Simulation summary

r2SCAN predicts that the (116) facet of SmNi3Ge3 (I4/mmm, no. 139) (spin-paired calculation) has an electron work function of 4.20 eV.
an estimate of Ce³⁺'s light (r2SCAN+U ΔSCF and a learned potential's force constants) predicts that Sr3Lu(BO3)3 (Cmc21, no. 36) (remark: in a strongly distorted host) has an estimated Stokes shift of the Ce³⁺ emission of 0.48 eV and an estimated bandwidth of each component of the Ce³⁺ emission doublet at 300 K of 295 meV.
derived from HSE06, and from a hydrogen-like model (on r2SCAN+rVV10's band mass), and from the study of a defect (r2SCAN+rVV10, against HSE06's band edges) gives Zr on Al's site in InAlN2 (Pna21) a charged-defect formation energy of ionized zirconium (Fermi energy at the CBM) of 1.54 eV.
the study of doping limits (r2SCAN, against HSE06's band edges) gives CsCuHfSe3 (Cmcm, no. 63) a p-type Fermi-level pinning energy above the valence-band maximum of -0.54 eV and an n-type doping limit below the conduction band minimum of 0.32 eV.
DD-r2SCANH with spin-orbit coupling gives BiAl3Te6 (P-31m, no. 162) a theoretical band gap Eg of 1.28 eV.
r2SCAN+rVV10 predicts that the (210) surface of MgCd3Te4 (P-43m) has an E_surf of 0.46 J m-2.
HSE06 predicts that Gd12Ga4O23 (Pm, no. 6) has a theoretical band gap Eg of 3.60 eV.
r2SCAN predicts that the (210) facet of SrLaAlGeO6 (F-43m, no. 216) has an E_surf of 1.67 J m-2.